Computed values

| compound | symmetry | system | method | remark | result | expt. |
|---|---|---|---|---|---|---|
| tetragonal Ru₂Sn₃ | - | (001) surface plane, outermost layer Ru, subsurface 2 Sn and, on the other side, outermost layer RuSn₂, subsurface Ru | DFT (r2SCAN) | - | mean surface energy 1.68 J/m²; mean tensile surface stress averaged over directions 1.0 N/m | - |
| ZrO2 | P42/nmc | - | DFT (r2SCAN) | - | calculated band gap 4.6 eV | band gap 5.8 eV (tetragonal) |
| K3Ge(OH)S3·H2O | P-1 | S on O's site, site 2i at 0.4 0.0 0.29 | r²SCAN with HSE06 band edges | further charges may be stable | unpaired electrons (charge +1) 1; unpaired electrons (charge 0) 0.00 | - |
| bismuth tantalum oxide (Bi₇Ta₃O₁₈) | P1, triclinic | Taᵢ | DD-RSH-CAM | - | transition level above valence band (+5/+2) 3.29 eV; transition level below conduction band (+5/+2) 0.92 eV; transition level above valence band (+2/+1) 3.43 eV; transition level below conduction band (+2/+1) 0.78 eV | - |
| Cu2Zn0.5Fe0.5SiS4 | Pmn21 | random alloy | DFT (r2SCAN) | - | mean nearest neighbour distances (Zn–S) 2.35 Å; mean nearest neighbour distances (Fe–S) 2.34 Å | - |
| strontium calcium iridium oxide (Sr₃CaIrO₆) | R3̄c, rhombohedral | (022̄1) surface plane, outermost layer O, subsurface SrCaO (out of SrCaO₂) and O, from the bulk band edges | DFT (r2SCAN) | - | electron affinity 2.8 eV | - |
| lanthanum yttrium oxide (LaY₃O₆) | Ia3̄, cubic | (111) surface plane, outermost layer 3 O, subsurface 6 O, from the bulk band edges | hybrid DFT (HSE06) | - | electron affinity 0.9 eV | - |
| Sr3V0.25Ti1.75O7 | I4/mmm | random alloy | r²SCAN+U | - | volume 13 Å³/atom | - |
| Ta₀.₀₆₇Si₀.₉₃₃C | F4̄3m, cubic | random substitutional alloy | DFT (r2SCAN) | - | mean nearest neighbour distances (Si–C) 1.89 Å; mean nearest neighbour distances (Ta–C) 2.06 Å | - |
| monoclinic HfO₂ | - | Ti_Hf–In_Hf complex | DFT (r2SCAN) | - | binding energy (positive if they attract) (In_Hf(-1) + Ti_Hf(0) → In_Hf–Ti_Hf(-1)) 0.15 eV; binding energy (positive if they attract) (In_Hf(-1) + Ti_Hf(-1) → In_Hf–Ti_Hf(-2)) -0.14 eV; binding energy (positive if they attract) (In_Hf(-1) + Ti_Hf(-2) → In_Hf–Ti_Hf(-3)) -0.32 eV | - |
| defect chalcopyrite ZnAl₂Te₄ | - | Alᵢ | r²SCAN+rVV10 with HSE06 band edges | - | unpaired electrons (charge +3) 0.00; unpaired electrons (charge +1) 0.00; unpaired electrons (charge 0) 1; unpaired electrons (charge -1) 0.00 | - |
| ordered Cd₀.₂₅Zn₀.₇₅S | P4̄3m, cubic | N_S | r²SCAN with HSE06 band edges | further charges may be stable | emission width at 300 K (electron capture at charge 0) 0.38 eV | - |
| wurtzite ZnO | - | Va_Zn–Cu_Zn complex | hybrid DFT (HSE06) | - | binding energy (positive if they attract) (Cu_Zn(0) + v_Zn(+1) → Cu_Zn–v_Zn(+1)) 0.38 eV; binding energy (positive if they attract) (Cu_Zn(0) + v_Zn(0) → Cu_Zn–v_Zn(0)) 0.35 eV; binding energy (positive if they attract) (Cu_Zn(0) + v_Zn(-1) → Cu_Zn–v_Zn(-1)) 0.35 eV; binding energy (positive if they attract) (Cu_Zn(0) + v_Zn(-2) → Cu_Zn–v_Zn(-2)) 0.27 eV | - |
| YbRe3O12 | P63/m | neutral Re vacancy, Re-rich | DFT (r2SCAN) | - | unrelaxed formation energy 17.59 eV; change of net moment 3 μB | - |
| wurtz-stannite Ag₂CdGeS₄ | - | - | DFT (r2SCAN) | - | volume 23 Å³/atom | - |
| Al₅C₃N | P6₃mc, hexagonal | (101̄0) surface plane, outermost layer Al₃CN, subsurface Al₄C₄, from the bulk band edges | DFT (r2SCAN) | - | ionization potential 4.2 eV | - |
| CsTaB₂O₆ | Pmn2₁, orthorhombic | (110) surface plane, outermost layer BO₂, subsurface 2 O | DFT (r2SCAN) | - | outer atoms move out from slab middle (B) 0.11 Å | - |
| CrH₁₆C₈O₂Br₂ | P1̄, triclinic | (010) surface plane, outermost layer half a plane of H, subsurface half a plane of H and HC, from the bulk band edges | hybrid DFT (HSE06) | - | electron affinity 1.0 eV | - |
| zinc-blende InP | - | Ptᵢ | DD-RSH-CAM | further charges may be stable | transition level above valence band (+2/+1) 0.09 eV; transition level below conduction band (+2/+1) 1.36 eV; transition level above valence band (+1/0) 0.49 eV; transition level below conduction band (+1/0) 0.97 eV | - |
| Co₂V₂O₅(SeO₃)₂ | P2₁/m, monoclinic | (102̄) surface plane, outermost layer 2 O (out of V₂O₂), subsurface O, 2 V (out of V₂O₂), 4 O, Co₂O, Se, O, O₂Se, O₂Se, O, Se, Co₂O, 4 O and V₂O₂, from the bulk band edges | hybrid DFT (HSE06) | - | ionization potential 8.4 eV | - |
| Ag2CdZn3Ga2S8 | P1 | interstitial H, in the growth that favours it most | r²SCAN with HSE06 band edges | - | formation energy with Fermi level in mid gap 1.47 eV | - |
| SiP₂O₇ | P6₃/m, hexagonal | Hᵢ, growth conditions most conducive to defect formation | r²SCAN with HSE06 band edges | - | formation energy with Fermi level in mid gap 2.16 eV | - |
| magnesium tin oxide (Mg₂SnO₄) | P4₁22, tetragonal | (100) surface plane, outermost layer half a plane of O, subsurface half a plane of Mg, half a plane of O and MgSn, from the bulk band edges | DFT (r2SCAN) | - | ionization potential 6.8 eV | - |
| TmFe4B | P6/mmm | (10-11) surface, ending in Fe over Fe and 2 Fe and, on the other side, ending in Tm over Fe | DFT (r2SCAN) | - | mean surface energy 2.34 J/m²; mean tensile surface stress averaged over directions 0.8 N/m | - |